C6H16ClN (P31c)
functional: r²SCAN+rVV10
effective mass of holes in the c direction: 0.75 m₀

Hf3SiN (Cmcm)
functional: DFT (r2SCAN)
C11: 283 GPa
C12: 140 GPa
C13: 123 GPa
C22: 269 GPa
C23: 116 GPa
C33: 370 GPa

Sr4MgTi3O12 (Im-3m)
functional: DFT (r2SCAN)
bulk modulus B_0: 156 GPa

UPtGa5 (P4/mmm)
functional: DFT (r2SCAN)
minimum platinum–gallium bond distance d_min: 2.57 Å
shortest Ga–Ga distance: 2.79 Å
minimum uranium–gallium bond distance d_min: 2.97 Å